We ran GGA-PBEsol on polar orthorhombic Hf$_{0.5}$Zr$_{0.5}$O$_2$ (S.G. 29, Pca21), 1.56% O site vacancies, uncompensated (biaxially strained (0%) (001) film, one Hf$_{16}$Zr$_{16}$O$_{63}$ special quasi-random supercell, monodomain state, direction 1 the long axis and direction 3 the polar axis, with P measured from fluorite) (remark: not checked against measurements) and found that its piezoelectric constant d33,f of a clamped film (along its normal) is -4.49 pm/V.
When wurtzite ZnO with 8.33% Be on the cation sublattice ((0001) film, +1% epitaxial strain, one Zn$_{44}$Be$_4$O$_{48}$ SQS supercell, single-domain state) is calculated with DFT-LDA (remark: the same calculation in r2SCAN+rVV10 missed its lab check), the piezoelectric constant d33,f of a clamped film (along its normal) is 6.13 pm/V.
When the polar Pca2₁ phase of Hf$_{0.5}$Zr$_{0.5}$O$_2$ with 6.25 cat.% Ge (biaxially strained (+1%) (111) film, one Hf$_{15}$Zr$_{15}$Ge$_2$O$_{64}$ special quasi-random supercell, monodomain state, direction 1 the long axis and direction 3 the polar axis, with P measured from fluorite) is calculated with GGA-PBEsol (remark: not checked against measurements), the piezoelectric constant d33,f of a clamped film (along its normal) is -2.45 pm/V.
We ran DFT-LDA on wurtzite ZnO with 33.3% Mg on the cation sublattice ((0001) film, -3% epitaxial strain, one Zn$_{32}$Mg$_{16}$O$_{48}$ SQS supercell, single-domain state) (remark: the same calculation in r2SCAN+rVV10 missed its lab check) and found that its piezoelectric constant d33,f of a clamped film (along its normal) is 3.78 pm/V.
We ran r2SCAN+rVV10 on the polar Pca2₁ phase of ZrO$_2$ with 12.5 cat.% Ce (biaxially strained (-2%) (111) film, one Zr$_{28}$Ce$_4$O$_{64}$ special quasi-random supercell, monodomain state, direction 1 the long axis and direction 3 the polar axis, with P measured from fluorite) (remark: not checked against measurements) and found that its piezoelectric constant d33,f of a clamped film (along its normal) is -4.89 pm/V.
When wurtzite AlN with Ca on 8.33% of the cation sites and Si on 8.33% of the cation sites ((0001) film at +3% biaxial strain, one quasi-random Al40Ca4Si4N48 cell, single domain) is calculated with r2SCAN meta-GGA (remark: the same calculation in r2SCAN+rVV10 missed its lab check), the piezoelectric constant d33,f of a clamped film (along its normal) is 7.89 pm/V.
We ran GGA-PBEsol on polar Pca2₁ Hf$_{0.5}$Zr$_{0.5}$O$_2$ containing Ba on 3.12% of cation sites together with compensating O-site vacancies on 1.56% of O sites (biaxially strained (0%) (111) film, one Zr$_{16}$Hf$_{15}$BaO$_{63}$ special quasi-random supercell, monodomain state, direction 1 the long axis and direction 3 the polar axis, with P measured from fluorite) (remark: not checked against measurements) and found that its piezoelectric constant d33,f of a clamped film (along its normal) is -2.59 pm/V.
When polar Pca2₁ ZrO$_2$ containing Be on 3.12% of cation sites together with compensating O-site vacancies on 1.56% of O sites (biaxially strained (0%) (001) film, one Zr$_{31}$BeO$_{63}$ special quasi-random supercell, monodomain state, direction 1 the long axis and direction 3 the polar axis, with P measured from fluorite) is calculated with r2SCAN+rVV10 (remark: not checked against measurements), the piezoelectric constant d33,f of a clamped film (along its normal) is -7.54 pm/V.